First-principles data

Crystal; Space group; Case; Functional; Remark; Quadrupolar coupling constant CQ for nitrogen-14 [MHz]; Spin density integrated over the atom's Voronoi cell [electrons]
β-Si3N4; P6_3/m, hexagonal; iron incorporated on the silicon sublattice, charge +1, spin 5/2, about Cs symmetry, nucleus: N with 2 Si at 1.76 Å and 1 Fe at 2.00 Å, 2.0 Å from the atom with the most spin; r2SCAN on HSE06 geometries; "a state with opposed spins is lower; not HSE06's ground state"; 2.83; 0.745